First-principles data

Cr2MoN3 (chromium molybdenum nitride) (space group Immm) by LDA → ΔH_f -0.60 eV per atom
PbGe9 (lead germanide) (space group Imm2) by r2SCAN → ΔH_f 0.07 eV per atom